formula, symmetry, functional, remark, energy relative to the composition-weighted average of ZrTa2Si6 and ZrV2Si6 in their C222 forms [meV/atom]
monoclinic ZrTaVSi6, "P2, no. 3", LDA+SOC, doubtful: it includes the strain energy of another functional's geometry, 8.333